First-principles data

K4Tl4Al6Si6O24ClF (space group P23) / r²SCAN / density 3.63 g/cm3 / energy above the convex hull of competing phases 14 meV atom⁻¹ / E_coh 5.65 eV atom⁻¹
GeNb9O9Br20F (space group Cm) / r²SCAN / magnetic moment 0.00 Bohr magnetons per atom
Nb17V6Tc8O16 (space group I4/mmm) / Meep, on r2SCAN / extinction ratio of the wire grid at 365 nm 36.0 dB / transmission of the wire grid at 365 nm 66 %
VO2 (vanadium oxide) (space group P4/nmm) / HSE06 / computed minimum direct band gap 3.56 eV
MnSiP5 (space group P-1) / r²SCAN / density 3.68 g/cm3 / energy above the convex hull of competing phases 69 meV atom⁻¹ / E_coh 3.78 eV atom⁻¹
Cu3W2O9 (copper tungsten oxide) (space group Pnma) / r2SCAN+U / shear modulus of elasticity 30 GPa / Young's modulus 75 GPa
Li2GeSe3 (space group Amm2) / r²SCAN / density 4.06 g/cm3 / energy above the convex hull of competing phases 4 meV atom⁻¹ / E_coh 3.34 eV atom⁻¹
Na2TaN2 (sodium tantalum nitride) (space group P-3m1) / PBEsol / ΔHf -0.74 eV atom⁻¹